According to PBEsol ΔSCF on r2SCAN+rVV10 geometries, a surface Hf atom (bonded to 6 O, and to 2 F of the adsorbate; 0.8 Å below the adsorbate-free surface's top heavy atom) beside the adsorbed product of the step WF5* → WF4* + F* (earlier: WF6 dissociates at its bond to F) on bare monoclinic HfO2(-111) (coverage 0.76 per nm²) (remark: its lab check passed, but had no case like this; the product may have lower forms; less sure for a transition metal in a compound) has a hafnium 4f7/2 core-electron binding energy shift (ΔCEBE) from the same level in the substrate of 0.44 eV.